Simulation summary

We ran HSE06 on a carbon substitutional neighboring the nitrogen interstitial in diamond cubic Si (charge 0, spin 1/2, about C1 symmetry, nucleus: Si with 4 Si at 2.36 to 2.45 Å, 3.37 Å from the atom with the most spin) (remark: the isotropic part lacks core polarization) and found that its isotropic HFCC of ²⁹Si is -71.7 MHz and its axial spin-dipolar term b of the ²⁹Si A-tensor (A∥ = a_iso + 2b) is 2.86 MHz.